Calculated properties

With r2SCAN, we obtain for Mg diffusion along the Σ17 (410)[001] symmetric tilt grain boundary in fcc Cu (remark: this method missed its lab check) a segregation energy referenced to the solute's lowest-energy site in bulk Cu (negative values favor segregation) of -0.99 eV.